DFT results

Compound & Symmetry & Case & Method & Calculated VBM–CBM gap [eV] & experimental value \\
\hline
orthorhombic PtGe2 & Pnnm & (010)-oriented surface, t_film = 15.5 Å & AM05 & 0.0 & bulk PtGe2 (Pnnm): band gap 0 eV (metallic, no gap) \\